Computed values

Cr2VO5 (P-1)
functional: r²SCAN+U
magnetic energy difference ΔE = E$_{other}$ − E$_{FM}$ (lowest-energy other order): 7 meV per magnetic atom

orthorhombic YV$_{5}$Co$_{3}$ (Pmm2)
functional: DFT (r2SCAN)
magnetic energy difference ΔE = E$_{other}$ − E$_{FM}$ (lowest-energy other order): -15 meV per magnetic atom

hexagonal BaSrCrRuO$_{6}$ (P6$_{3}$mc)
functional: DFT (r2SCAN)
magnetic energy difference ΔE = E$_{other}$ − E$_{FM}$ (lowest-energy other order): -374 meV per magnetic atom

monoclinic V$_{3}$O$_{5}$ (Cc)
functional: r²SCAN+U
magnetic energy difference ΔE = E$_{other}$ − E$_{FM}$ (lowest-energy other order): -5.5 meV per magnetic atom

orthorhombic YScMnNiIr (Pbcm)
functional: DFT (r2SCAN)
magnetic energy difference ΔE = E$_{other}$ − E$_{FM}$ (lowest-energy other order): -39.5 meV per magnetic atom

ErNi2ScO5 (P-1)
functional: r²SCAN+U
remark: 4f moments left out
magnetic energy difference ΔE = E$_{other}$ − E$_{FM}$ (lowest-energy other order): -59 meV per magnetic atom

tetragonal TcTe$_{2}$O$_{6}$ (I4cm)
functional: DFT (r2SCAN)
magnetic energy difference ΔE = E$_{other}$ − E$_{FM}$ (lowest-energy other order): -384 meV per magnetic atom

FeMoO3 (C2/m)
functional: r²SCAN+U
magnetic energy difference ΔE = E$_{other}$ − E$_{FM}$ (lowest-energy other order): -223 meV per magnetic atom

orthorhombic NaTlRhMo$_{2}$O$_{3}$(PO$_{4}$)$_{3}$ (Pmmn)
functional: r²SCAN+U
magnetic energy difference ΔE = E$_{other}$ − E$_{FM}$ (lowest-energy other order): -81 meV per magnetic atom

tetragonal MnPdGa (I4mm)
functional: DFT (r2SCAN)
magnetic energy difference ΔE = E$_{other}$ − E$_{FM}$ (lowest-energy other order): 11 meV per magnetic atom

monoclinic Cu$_{2}$Al$_{2}$O$_{5}$ (C2/m)
functional: DFT (r2SCAN)
magnetic energy difference ΔE = E$_{other}$ − E$_{FM}$ (lowest-energy other order): -20.4 meV per magnetic atom

cubic TiVRuAl (F-43m)
functional: DFT (r2SCAN)
magnetic energy difference ΔE = E$_{other}$ − E$_{FM}$ (lowest-energy other order): 66 meV per magnetic atom

tetragonal Mn$_{2}$CuGa (P4/mmm)
functional: DFT (r2SCAN)
magnetic energy difference ΔE = E$_{other}$ − E$_{FM}$ (lowest-energy other order): -18.4 meV per magnetic atom

trigonal Na$_{9}$Li$_{4}$Fe$_{3}$Zr$_{3}$Ti$_{5}$O$_{27}$ (P3)
functional: DFT (r2SCAN)
magnetic energy difference ΔE = E$_{other}$ − E$_{FM}$ (lowest-energy other order): -410 meV per magnetic atom

cubic W$_{5}$O$_{12}$ (P2$_{1}$3)
functional: r²SCAN+U
magnetic energy difference ΔE = E$_{other}$ − E$_{FM}$ (lowest-energy other order): -18 meV per magnetic atom

Cu3PdO4 (Fmmm)
functional: r²SCAN+U
magnetic energy difference ΔE = E$_{other}$ − E$_{FM}$ (lowest-energy other order): -24 meV per magnetic atom